{"compound": "WMoTe4", "space_group": "P-6m2", "system": "-1.5% biaxial strain in the (0001) plane", "method": "r²SCAN", "computed electronic band gap [eV]": 0.8}